1. TiTa2Nb5 (space group I4/mmm, tetragonal), neutral vacant niobium site (VNb) (next to 8 Nb), 32 atoms per supercell, pure elements as reference: HSE06 hybrid DFT (remark: doubtful: it includes the strain energy of another functional's geometry) defect formation energy 2.97 eV
2. RuRh2Co (space group P4/mmm, tetragonal), neutral vacant cobalt site (VCo), 32-site supercell: PBEsol+DMFT maximum PM-phase persistent d-shell moment 1.136 μ_B, largest unscreened (instantaneous) d-shell local moment 1.781 μ_B
3. HfCuAl2 (space group P4/mmm, tetragonal), neutral vacant copper site (VCu), 32 atoms per supercell, pure elements as reference: HSE06 hybrid DFT (remark: doubtful: it includes the strain energy of another functional's geometry) defect formation energy 1.77 eV
4. Zn5SSe2Te2 (space group I-4m2, tetragonal): Stillinger-Weber (force field) (remark: without LO-TO splitting) highest phonon wavenumber at q = 0 (without LO–TO splitting) 417 1/cm
5. CaGaBSnO6 (space group R3, rhombohedral): HISS theoretical bandgap energy 5.86 eV
6. Ir8SiGe3 (space group Pm, monoclinic): MACE-MPA-0 (machine-learned potential) polycrystalline transverse sound velocity 2.300 km/s, elastic-constant Debye temperature T_D 318.8 K
7. La5RuSn2(010) slab (space group Pbam, orthorhombic), slab thickness = 18.7 Å: PET-OMat-S (machine-learned potential) E_surf 0.72 J/m^2
8. LaIr2GeP (space group P4/nmm, tetragonal): r2SCAN meta-GGA theoretical bandgap energy 0.00 eV
9. Pt5Pd2Zn (space group I4/mmm, tetragonal), platinum-site aluminum (AlPt) (next to 8 Pt and 4 Zn), 1/25 substitution: r2SCAN meta-GGA energy of substitution -2.30 eV
10. Ti2RuCoSi2(010) slab (space group Pmn21, orthorhombic), slab thickness = 12.2 Å: r2SCAN+rVV10 vacuum work function 4.89 eV
11. CsCuS (space group Cmcm, orthorhombic): AM05 theoretical maximum bandgap in the neighbourhood of the Fermi energy 1.613 eV, theoretical gap between the highest occupied and lowest unoccupied levels 1.613 eV
12. Pb3Hf2SnO9 (space group P3m1, trigonal), lead-site gold (AuPb) (site 3 of 3), 1/9 substitution: optPBE-vdW net spin magnetization integrated over the cell 1 μ_B, highest spin magnetic moment among all atomic sites 0.403 μ_B
13. CaBi(110) slab (space group P4/mmm, tetragonal), slab thickness = 7.9 Å: DFT (PBEsol) vacuum work function 3.21 eV
14. Nb2MoSe6 (space group C2/m, monoclinic): rVV10 (remark: without LO-TO splitting) highest phonon wavenumber at q = 0 (without LO–TO splitting) 305 1/cm
15. Nb5Ru (space group C2/m, monoclinic), niobium-site molybdenum (MoNb) (site 1 of 3), 1/20 substitution: r2SCAN meta-GGA energy of substitution 0.37 eV
16. Si2CN4 (space group Pc), V substituting for Si, 1 in 8: SCAN (remark: doubtful: it includes the strain energy of another functional's geometry) energy of substitution 1.65 eV
17. InSn(11-20) slab (space group P-6m2, hexagonal), slab thickness = 4.9 Å: HSE06 hybrid DFT (remark: doubtful) DOS within ~0.2 eV of E_F 0.547 states/eV per atom
18. Ba2Pd4ZnAs3 (space group P-4m2), Pt substituting for Pd (site 2 of 3), 1 in 16: HSE06 hybrid DFT (remark: doubtful: the cells may differ in a second way, such as a distortion that only some of them made, so their differences needn't come from the stated change) energy of substitution 0.06 eV
19. MgHgZn4Te6 (space group Cm, monoclinic), neutral native mercury interstitial (Hg(i)), 36-site supercell: DD-r2SCANH (remark: doubtful: the step to a band edge, which was taken from another method's bands, may not hold here) theoretical maximum bandgap in the neighbourhood of the Fermi energy 1.739 eV, theoretical gap between the highest occupied and lowest unoccupied levels 1.739 eV
20. TiRhP (space group P31m), Se substituting for P (next to 6 Rh and 3 Ti), 1 in 9: r2SCAN meta-GGA unit cell dimension a 6.284 angstrom, c-axis length 3.671 angstrom, ⟨d_NN⟩ (dopant site, 9-fold coordination) 2.560 angstrom, ΔV/V (per-atom volumes) 1.551 %
21. tetragonal BaWO4, barium-site gadolinium (GdBa), 12.5% Gd-doped: HSE06 hybrid DFT highest spin magnetic moment among all atomic sites 6.893 μ_B
22. Au3Ag3In2 (space group P3m1): HISS (remark: doubtful) DOS within ~0.2 eV of E_F 0.275 states/eV per atom
23. SnSi4Ge5 (space group R3m), neutral Ge vacancy (site 2 of 5), 30-atom cell: HISS DOS within ~0.4 eV of E_F 0.151 states/eV per atom
24. TiAg5 (space group P4/mmm): r2SCAN meta-GGA elastic constant C33 132.8 GPa, elastic constant C44 54.43 GPa, Poisson's ratio (Voigt–Reuss–Hill average) 0.374, polycrystalline longitudinal elastic wave velocity v_l 3.966 km/s, polycrystalline transverse sound velocity 1.782 km/s, elastic-constant Debye temperature T_D 232.0 K